Calculated properties

When kurgantaite SrCaB₅O₉Cl·H₂O is calculated with DFT-r2SCAN, the elastic constant C45 is -2.5 GPa, the elastic constant C46 is -5.2 GPa and the elastic constant C56 is 7.7 GPa.
We ran DFT-r2SCAN on S₃Tm₂ [Pnma] and found that its elastic constant C44 is 58.7 GPa, its elastic constant C55 is 49.2 GPa and its elastic constant C66 is 44.8 GPa.
When SbPS [P1] is calculated with r2SCAN+rVV10, the elastic constant C24 is -1.8 GPa, the elastic constant C25 is -1.3 GPa, the elastic constant C26 is -1.8 GPa, the elastic constant C34 is -22.7 GPa, the elastic constant C35 is -2.7 GPa and the elastic constant C36 is 4.4 GPa.
When Ni₃O₁₆P₄Ti [Pm] is calculated with r2SCAN+U, the elastic constant C46 is -0.8 GPa.
When CuO₉Se₃Sr₂ [P1̄] is calculated with DFT-r2SCAN, the elastic constant C11 is 77.7 GPa, the elastic constant C12 is 28.9 GPa, the elastic constant C13 is 38.0 GPa, the elastic constant C22 is 75.4 GPa, the elastic constant C23 is 35.5 GPa and the elastic constant C33 is 79.9 GPa.
When Cu₂GaPd₆ [Fmmm] is calculated with DFT-r2SCAN, the elastic constant C11 is 240 GPa, the elastic constant C12 is 162 GPa, the elastic constant C13 is 116 GPa, the elastic constant C22 is 201 GPa, the elastic constant C23 is 166 GPa and the elastic constant C33 is 242 GPa.
When Hf₃Mn₂Ru [Cmmm] is calculated with DFT-r2SCAN, the elastic constant C11 is 259 GPa, the elastic constant C12 is 76.3 GPa, the elastic constant C13 is 88.8 GPa, the elastic constant C22 is 288 GPa, the elastic constant C23 is 70.8 GPa and the elastic constant C33 is 306 GPa.
When GaInMnO₄ [Imma] is calculated with r2SCAN+U, the elastic constant C11 is 259 GPa, the elastic constant C12 is 115 GPa, the elastic constant C13 is 129 GPa, the elastic constant C22 is 294 GPa, the elastic constant C23 is 145 GPa and the elastic constant C33 is 255 GPa.
When FeGeSe [P2₁/c] is calculated with DFT-r2SCAN, the elastic constant C44 is 137 GPa, the elastic constant C55 is 126 GPa, the elastic constant C66 is 75.6 GPa, the elastic constant C15 is 2.0 GPa, the elastic constant C25 is -1.1 GPa and the elastic constant C35 is 1.8 GPa.
When Al₂CaO₄ [P2₁] is calculated with DFT-r2SCAN, the elastic constant C46 is 3.6 GPa.
We ran DFT-r2SCAN on Al₃GaLa₂ [Fmmm] and found that its elastic constant C11 is 154 GPa, its elastic constant C12 is 33.9 GPa, its elastic constant C13 is 38.5 GPa, its elastic constant C22 is 92.1 GPa, its elastic constant C23 is 34.1 GPa and its elastic constant C33 is 155 GPa.
We ran DFT-r2SCAN on Al₂Pd₂Zn₃ [C2/m] and found that its elastic constant C44 is 84.5 GPa, its elastic constant C55 is 66.9 GPa, its elastic constant C66 is 96.3 GPa, its elastic constant C15 is -2.5 GPa, its elastic constant C25 is 1.5 GPa and its elastic constant C35 is -5.9 GPa.